Calculated properties

[r2SCAN] an extra W atom in amorphous SiOₓ with x = 1.5, charge 0, mean over cells' lowest sites (remark: the glass is a bond-switching model): net magnetic moment (spin) = 0.0 μ_B
[LAK ΔSCF on r2SCAN geometries] amorphous Ga-Zn oxide (Ga:Zn = 1:2), Zn atom (with a share of the trapped electrons; neighbours O at 1.95, 1.96 and 2.07 Å; nearest metal Zn at 2.45 Å; 1.98 Å from the defect) at an O vacancy holding one H (charge -1; as H on metal; the missing O was bonded to 1 Ga and 3 Zn; nearest metals Zn at 1.7 Å, Ga at 1.9 Å, Zn at 1.9 Å, Zn at 2.0 Å and Zn at 3.5 Å) (remark: not checked against measurements; a learned potential made the glass; it may ionize in a larger cell; metals trap two of the electrons, and in HSE06 such forms are almost never as stable as charge +1; without the cell's charged background, about 0.2 eV higher per unit of positive charge): Zn 2p binding energy relative to the average for zinc in the defect-free film = -0.49 eV
[r2SCAN] ZB GaAs, magnesium-silicon pair (Mg(Ga)–Si(Ga)), net charge 0 e: net atomic charge from Bader analysis for one As atom 1.4 Å from the center of the defect = -1.01 e, mean Bader charge on 2 As atoms at 3.1 Å from the defect centre = -0.75 e, mean Bader charge on 2 As atoms at 3.3 Å from the defect centre = -0.93 e, mean Bader charge on 4 Ga atoms at 3.5 Å from the defect centre = 0.67 e, net atomic charge from Bader analysis for one As atom 4.2 Å from the center of the defect = -0.77 e, net atomic charge from Bader analysis for one As atom 4.3 Å from the center of the defect = -0.94 e
[r2SCAN-D4/SMD//B3LYP-D4] H3O⁺-promoted acid hydrolysis of the Si–N bond at the Si(NH2)2-NH unit of the silicon nitride model ring Si(NH2)2NH(SiH2NH)3 in water, 3 added explicit waters, c(etchant) = 1 mol/L, along the associative path (remark: this method missed its lab check; the change with temperature is unreliable; probably overstates the barrier, as another protonated group would leave first; ωB97M-V's Si-N barriers are far below those from measured etch rates): base-10 logarithm of the per-bond Eyring rate in s⁻¹ at 80 °C and an etchant concentration of 1 mol L⁻¹ = 3.3, base-10 logarithm of the per-bond Eyring rate in s⁻¹ at 160 °C and an etchant concentration of 1 mol L⁻¹ = 5.0
[r2SCAN+rVV10 on r2SCAN geometries] a-SiO2 (1 OH : 6 Si) with a single Ag interstitial, charge state 0, averaged over the lowest-energy site in each cell (remark: not checked against measurements; the glass is a bond-switching model; the glass settled further in some cells): solution energy relative to bulk Ag = 2.58 eV, E_sol (ref. free Ag atom) = -0.59 eV
[HSE06-D3(BJ)//r2SCAN+rVV10] (111) surface of germanium with every outermost atom terminated by a single hydrogen atom, etch step (*Ge)GeCl3 + H2O(g) → *GeH + GeCl3(OH)(g) (H2O breaking the last Ge-Ge back bond), cell area 1.25 nm² (remark: its k-points omit Γ, so the gap may be too wide): computed HOMO–LUMO gap of the thin slab before the step, including surface states = 1.82 eV, pre-reaction highest occupied energy level of the slab with respect to vacuum = -5.52 eV, energy of the lowest unoccupied state of the initial slab, referenced to vacuum = -3.70 eV, computed thin-slab band gap including surface states at the transition state = 0.98 eV, computed HOMO–LUMO gap of the thin slab after the step (including surface states, any gaseous product removed) = 1.82 eV, highest occupied energy level of the slab relative to vacuum after the reaction step and removal of any gaseous product = -4.87 eV
[B3LYP-D4/C-PCM] splitting of the Si–Si bond of the SiGe model cluster SiF3-Si(SiH3)2GeH3 in water with HF2⁻ as the etching species, 3 added explicit waters, c(etchant) = 1 mol/L, along the associative path (remark: this method missed its lab check): ΔG(lower → upper point) at T = 25 °C using the barrier-determining pair from ωB97M-V = 55.0 kJ mol⁻¹
[HSE06 on r2SCAN geometries] Zn2SnO4 (P4122) with 25% Ce substitution for Sn (3.1×10²¹ cm⁻³), regularly spaced neutral dopants, constrained to the pristine r2SCAN cell, no SO coupling (remark: not checked against measurements): valence band edge shift due to doping (lowest split component) = -0.042 eV, spectral weight of the lowest VBM-derived level = 44 %, energy of the second-lowest VBM-derived level in the doped crystal relative to the undoped VBM = 0.017 eV, VBM spectral weight (second split component from the bottom) = 11 %, third-lowest valence band edge sublevel shift on doping = 0.058 eV, spectral weight of the third-lowest VBM-derived level = 38 %
[HSE06 ΔSCF on r2SCAN geometries] amorphous InGaZnO4 (cooled at 3 K/ps), O atom (of a hydroxyl; neighbours Zn at 2.00 Å (which has 3 O), In at 2.08 Å (6 O); H at 0.967 Å; 0.97 Å from the defect) at interstitial H (charge -1; as a hydroxyl; nearest metals Zn at 2.5 Å, In at 2.5 Å, Zn at 2.5 Å, In at 2.6 Å and Zn at 2.6 Å) (remark: a learned potential made the glass; it may ionize in a larger cell; metals trap two of the electrons, and in HSE06 such forms are almost never as stable as charge +1; includes a lasting rearrangement of the glass; without the cell's charged background, about 0.2 eV higher per unit of positive charge): O 1s binding energy relative to the average for oxygen in the defect-free film = 0.58 eV
[HSE06 on r2SCAN geometries] amorphous oxide with a metal composition of In:Ga:Zn = 3:2:1, In atom (bonded to 5 O at 2.06 to 2.27 Å), undefected host, quenched structure no. 8 (remark: such values missed their lab check, which had only other elements; a learned potential made the glass): ¹¹⁵In C_Q = 396 MHz
[harmonic transition-state theory on optB88-vdW//rev-vdW-DF2] reaction HCl* → Cl* + H* on Ru/Si-terminated CsCl-type RuSi(110) precovered with 8.2 Cl per nm², supercell area of 0.97 nm² (remark: the same calculation in rev-vdW-DF2 missed its lab check on clean surfaces' barriers; the surface itself rearranges; the layer rearranges into a higher form than its reference, and a lower one may exist; the layer rearranges into a lower form than its reference; the layer has a lower arrangement that the search missed; the search may have missed a lower arrangement of the layer): log10 of the reverse rate constant in s⁻¹ at 300 °C, per site at unit coverages = 12.2
[HSE06] α-Al2O3, substitutional rhodium impurity at the aluminum site, charge +2, spin 1, about C1 symmetry, nucleus: O with 1 Rh at 1.84 Å and 3 Al at 1.93 to 2.11 Å, 1.84 Å from the atom with the most spin: smallest-magnitude principal value of the ¹⁷O hyperfine tensor = -12.2 MHz, intermediate-magnitude principal value of the ¹⁷O hyperfine tensor = 13.6 MHz, ¹⁷O HFC principal value Aii (greatest in magnitude) = -40.2 MHz, core-polarization contribution to the ¹⁷O isotropic hyperfine coupling constant = 22.0 MHz
[PBEsol] Sc- and Mo-codoped o-HfO2 (Pca2₁), Sc at 12.5% and Mo at 6.25% of the cation sublattice, all stresses relaxed to zero, one SQS model Hf26Sc4Mo2O64, homogeneous (not domain-wall) switching with polar and spacer layers swapped (remark: the same calculation in r2SCAN+rVV10 missed its lab check; another path to the same state is lower; real films switch at far lower fields): ideal coercive field from the steepest point of the switching energy profile, forward = 11.7 MV/cm, backward-switching intrinsic Ec, from the steepest gradient of the energy–polarization path = 14.7 MV/cm
[r2SCAN on r2SCAN+rVV10 geometries] a-Ta2O5, reaction Ta-O + H2S → Ta-SH + H-O of one molecule with one Ta-O bond, minimum over the sampled bonds of this type (remark: barely checked against measurements; a learned potential made the glass; probably about 0.2 eV too low, to judge by coupled cluster on molecules; the search is unsure in glasses with a metal; not counting bonds whose product is barely a minimum; the attacked bond doesn't fully break; a higher saddle may lie on the way): energy of the activated complex relative to the free gas and the bare glass = 1.21 eV
[ωB97M-V//ωB97X-D3(BJ)] gas-phase abstraction Al(CH3CH(CH3)O)(CH3)2 + NH2 -> Al(CH3CH(CH2)O)(CH3)2 + NH3 (remark: this method missed its lab check on activation energies; the saddle lies below the separated products): Δ‡H at 298 K (doublet PES, referenced to separated reactants) = -52.2 kJ mol⁻¹
[LAK with a full core hole on r2SCAN geometries] amorphous Ga2O3, O atom (neighbours Ga at 1.81 Å (which has 4 O), Ga at 1.86 Å (5 O), Ga at 2.15 Å (5 O)), pristine structure from quench run 6, 1 eV line broadening, absolute energy scale set by the measured peak of ZnO (remark: such values missed their lab check; a learned potential made the glass): oxygen K-edge photoabsorption onset (defined by σ reaching 0.25 Mb) = 532.35 eV, centre of gravity of the oxygen K-edge X-ray absorption spectrum over 528–548 eV = 538.87 eV, O K-edge XANES peak energy (peak 1 of 4) = 534.0 eV, energy of the 2nd of 4 maxima in the oxygen K-edge X-ray absorption spectrum = 538.2 eV, photon energy at the 3rd of 4 O K-edge absorption maxima = 539.9 eV, energy position of peak 4 of 4 in the O K-edge X-ray absorption near-edge structure = 546.3 eV
[DD-PBE0 on HSE06 geometries] monoclinic ZrO2 in P21/c, hafnium-silicon pair (Hf(Zr)–Si(Zr)), charge -1, spin 1/2, about C1 symmetry, nucleus: Hf with 7 O at 2.04 to 2.26 Å, part of the defect, 3.45 Å from the atom with the most spin (remark: the isotropic part lacks core polarization): isotropic hyperfine coupling constant of ¹⁷⁷Hf = 15.0 MHz, ¹⁷⁷Hf anisotropic hyperfine parameter b (A∥ = a + 2b) = 1.01 MHz
[HSE06] c-In2O3, substitutional gold impurity at the indium site, charge +1, spin 1/2, on the In site with 6 O at a mean 2.18 Å, about Ci symmetry, nucleus: O with 1 Au at 2.03 Å and 3 In at 2.22 to 2.27 Å, 2.03 Å from the atom with the most spin, mean of 4 alike (remark: this charge is never the stable one): ¹⁷O isotropic hyperfine coupling constant = -7.69 MHz, ¹⁷O dipolar hyperfine coupling T (A∥ = a_iso + 2T) = -4.80 MHz, ¹⁷O CQ = -7.52 MHz, η = 0.23, atomic spin population (Voronoi partitioning) = 0.024 electrons, atomic s spin population ρs (PAW sphere) = 0.001 electrons
[HSE06 on r2SCAN geometries] amorphous oxide with a metal composition of In:Ga:Zn = 3:1:1, O atom (bonded to 3 In and 1 Zn; 3.40 Å from the defect) at an O vacancy holding one H (charge -1; as H on metal; the missing O was bonded to 3 In and 1 Ga; nearest metals Ga at 1.6 Å, In at 1.8 Å, In at 2.3 Å, In at 2.7 Å and In at 3.4 Å) (remark: such values missed their lab check; a learned potential made the glass; metals trap two of the electrons, and in HSE06 such forms are almost never as stable as charge +1): ¹⁷O quadrupole coupling constant (C_Q) = -3.46 MHz
[r2SCAN] IrO2 in P42/mnm, Au migration by the vacancy mechanism, on Ir's site, paired with a vacancy of Ir (remark: this method missed its lab check; a structure wasn't relaxed in its final electronic state): activation energy of diffusion at a fixed vacancy concentration = 4.46 eV
[rev-vdW-DF2] atomic I adsorbed on Si-terminated Mo5Si3(110): minimum bond length from adsorbed-species iodine to surface molybdenum = 2.81 Å
[PBEsol ΔSCF on r2SCAN+rVV10 geometries] bare (110)-oriented molybdenum surface, O atom (in C11H10Co2O5; bonded to C) of the adsorbed product of the step CCTBA → CO* + C11H10Co2O5* (CCTBA dissociates at its Co-C bond), surface coverage 0.89 nm⁻² (remark: not checked against measurements; the product may have lower forms; a charge-transfer final state, so the main line may lie higher): ΔEB(O 1s) + Φ(adsorbate-free surface), relative to gaseous Co2(CO)6(HC≡CtBu), O bonded to C = -2.07 eV
[one-shot HSE06 on r2SCAN+rVV10 orbitals and geometries] substrate-free ZrO2 film with a thickness of 6 cation layers, cut parallel to the (001) plane of the polar Pca21 crystal, c-axis polarization, 1×2 cell (53 Å²) containing 1 O vacancy and 2 Sm in place of Zr, the dopants in the outermost cation plane on the P+ side, with 2 OH⁻ adsorbed on P+ and 2 H⁺ on P− (remark: the same calculation in r2SCAN+rVV10 missed its lab check; includes a lasting rearrangement of the host; the doped film is only metastable with the dopants in the middle; includes a rearrangement of a face with the dopants in the middle): segregation energy relative to the film centre, negative if favourable = -0.284 eV per Sm
[rev-vdW-DF2] Ir(hfac)(CO)2(ads) → Ir(hfac)(CO)(ads) + CO(ads) on Ir(211) bearing 5.5 H atoms per square nanometre, 1.82 nm² cell, hfac: hexafluoroacetylacetonate (remark: this method missed its lab check on clean surfaces' barriers): activation energy (Ea) relative to the adsorbed reactant state = 0.04 eV, ETS relative to the gas-phase reactant = -2.86 eV, TS energy shift, covered minus clean surface, gas-referenced = 1.33 eV